First-principles data

Compound & System & Functional & Result \\
\hline
solid Fe(C11H11ClSi) (C11H11ClSi has SMILES C[Si](Cl)(c1ccc[cH-]1)c1ccc[cH-]1) & molecular crystal, C1c1, 2 formula units per primitive cell & rev-vdW-DF2 & mean Fe-C bond length 2.036 Å; shortest intermolecular C-H contact 2.59 Å; shortest intermolecular Cl-H contact 2.72 Å; shortest intermolecular C-C contact 3.44 Å; shortest intermolecular Fe-C contact 4.15 Å \\
solid Fe(C8H7)(C5H5) (C8H7 has SMILES CC#Cc1ccc[cH-]1) & P-1 molecular crystal with 4 formula units in the primitive unit cell & rev-vdW-DF2 & mean Fe-C bond length 2.037 Å; shortest intermolecular C-H contact 2.60 Å; shortest intermolecular H-H contact 2.13 Å; shortest intermolecular C-C contact 3.38 Å; shortest intermolecular Fe-C contact 4.20 Å \\
solid Fe(C10H14O2)(CO)3 (C10H14O2 has SMILES CC(=O)OC1=CC(C)(C)CC=C1) & molecular crystal, space group P-1, 2 formula units per primitive cell & rev-vdW-DF2 & mean Fe-C bond length 1.950 Å; shortest intermolecular O-C contact 2.99 Å; shortest intermolecular C-H contact 2.69 Å; shortest intermolecular O-H contact 2.44 Å; shortest intermolecular Fe-C contact 4.23 Å \\